Computed values

With LDA, we obtain for Mg3Se2Te [P3m1] a directionally averaged hole effective mass (harmonic mean) of 0.468 mₑ.

Calculations on Ta7Ni [Pm-3] with r²SCAN yield a density of 15.79 g/cm3, a nearest-neighbor distance averaged over all atoms of 2.653 angstrom, a length of lattice vector a of 5.185 angstrom and an average nearest-neighbor distance at the 12-coordinate Ni site of 2.894 angstrom.

Calculations on Y3Ni2Au3 [P-62m] with MACE-MPA-0 (machine-learned potential) yield an incompressibility of 90 GPa.

With r²SCAN, we obtain for SrCoInO6 [P-31c] a volume per atom of 14 Å3/atom.

Calculations on Mo3Rh [Pm-3n] (+1.5% biaxial strain parallel to (110), zero out-of-plane strain) with r²SCAN yield an electronic density of states near the Fermi level (within about 0.2 eV) of 1.284 states/eV per atom, an E_strain of 12.29 meV per atom and a half-trace of the in-plane stress tensor (compression negative) of 8.623 GPa.

With SevenNet-l3i5 (machine-learned potential), we obtain for Tl2MoBr5I [I4mm] a volume per atom of 35 Å3/atom.

Calculations on BeMnS2 [I-42d] (at 4.5 GPa) with DSH yield a strong-absorption edge at α = 10 × 10⁴ cm⁻¹ of 5.035 eV, a reflectivity R(λ = 589 nm) of 15.06 %, a refractive index at 589 nm of 2.268, an extinction coefficient k at 589 nm of 0.000, a refractive index at 193 nm of 2.124 and an extinction coefficient k at 193 nm of 0.783.

With r²SCAN, we obtain for MgPb2S2Se [I4mm] a formation energy of -0.9 eV atom⁻¹.

With GW (G0W0@HSE06), we obtain for wolframite-type indium niobate (under uniaxial strain of +1.5% in the [010] direction, other dimensions fixed) a calculated energy gap of 5.2 eV.

Calculations on Mg2AuCu3 [R-3m] with PET-OMat-S (machine-learned potential) yield an incompressibility of 91 GPa.

Calculations on NbCrPt6 [P-6m2] with GGA-PBEsol (remark: doubtful: two programs disagree under PBEsol) yield a net magnetization of 0.4 μ_B/atom.

Calculations on CrRh2Te4 [C2/m] with r²SCAN yield an electronic density of states near the Fermi level (within about 0.2 eV) of 0.421 states/eV per atom, an electron spin polarization in an energy window around EF of 27.59 % and a max. atomic spin moment ms of 3.481 μB.